Q: What does GGA-PBE give for the L12 AlCu3 (111) surface (4.3 Å film)?
A: The ionization potential (IP) is 4.7 eV.

Q: What does RPBE give for the (11-20) surface of Mg2HgZnTe4 (space group R3m) (9.1 Å film)?
A: The ionization potential (IP) is 5.4 eV.

Q: What does HSE06@PBE give for the rutile tin(IV) oxide (110) surface (6.8 Å film)?
A: The ionization potential (IP) is 9.1 eV.
When SnO2 (P42/mnm) is measured, the ionisation energy is 8.6 eV.

Task: estimate the LDA result for the rutile germanium oxide (001) surface (4.3 Å film).
Answer: ionization potential (IP) 7.0 eV

Q: What does PBE0@PBE give for the monoclinic yttrium orthoniobate (010) surface (space group P2/c) (10.8 Å film)?
A: The ionization potential (IP) is 8.7 eV.

Q: What does HSE06@PBE give for the trigonal Ge5Si (11-20) surface (space group P3m1) (6.1 Å film, hydrogen-capped)?
A: The ionization potential (IP) is 5.0 eV.

Q: What does GGA-PBE give for the tetragonal thallium gallium selenide (100) surface (space group I4/mcm) (15.6 Å film)?
A: The ionization potential (IP) is 5.4 eV.

Task: estimate the PBE+D3(BJ) result for an atomically thin sheet of rhombohedral Bi2SSeTe (space group R3m) (1 layer) (remark: doubtful).
Answer: ionization potential (IP) 5.9 eV

Task: estimate the WC result for the rhombohedral Al2PSb (11-20) surface (space group R3m) (8.2 Å film).
Answer: ionization potential (IP) 5.2 eV

Task: estimate the GGA-PBE result for the trigonal B2PSb (11-20) surface (space group P3m1) (6.9 Å film).
Answer: ionization potential (IP) 4.8 eV

Task: estimate the HSE03 result for an atomically thin sheet of rhombohedral PbZnSe2 (space group R3m) (1 layer) (remark: doubtful).
Answer: ionization potential (IP) 6.4 eV

Task: estimate the GGA-PBE result for the trigonal GeSiCSn (11-20) surface (space group P3m1) (7.4 Å film).
Answer: ionization potential (IP) 4.6 eV